DFT results

HISS predicts that substitutional P on the Si site with added H near the SiO<sub>2</sub>/4H-SiC{0001} interface (0.8 Å into the 4H-SiC from interface 1, the Si face, (0001), of 4H-SiC against SiO2) (remark: one site in one model; not checked against measurements) has a binding energy (positive if bound) relative to a free H atom (charge +1 before and after) of 2.57 eV, a binding energy (positive if bound) relative to a free H atom (Fermi level at the VBM of 4H-SiC) of 3.75 eV and a binding energy (positive if bound) relative to a free H atom (Fermi level at mid-gap of 4H-SiC) of 2.57 eV.
LDA predicts that an antiparallel bilayer of CdI2-type PbBr2 midway between AbC AcB and AbC BaC stacking (sites lettered from the bottom, anions in capitals) (remark: not checked against measurements) has an energy relative to AbC AcB stacking of 21.75 meV per unit cell and an interlayer spacing between the facing atomic planes of 2.972 Å.
PBE0-D3(BJ) on r²SCAN+rVV10 geometries gives the reaction Ga-O + H2O → Ga-OH + H-O of one molecule with one Ga-O bond in amorphous-phase InGaZnO<sub>4</sub> (at one 1.84 Å bond picked as typical, with the attacked Ga bonded to 4 O, and the leaving O to 2 Ga and 1 Zn at angles of 118° and 122° to the bond) (remark: barely checked against measurements; a learned potential made the glass; other bonds change too; probably about 0.2 eV too low, to judge by coupled cluster on molecules; the search is unsure in glasses with a metal; includes the molecule's move from another atom, where it may react more easily; the attacked bond doesn't fully break) an activation barrier (from the molecule's lowest state beside the bond) of 0.23 eV.
r²SCAN gives rhodium diffusing by the vacancy mechanism in hexagonal CW in P-6m2, no. 187 (on C's site, paired with a vacancy of C) (remark: not checked against measurements; the host rearranges differently round the pair and the lone vacancy) a solute-vacancy binding energy (positive if they attract) of 1.16 eV.